Calculated properties

Compound	Symmetry	Functional	Mean distance d_avg of the 14 nearest atoms from the V site [angstrom]
WVSiGe3	C2	DFT-r2SCAN	2.865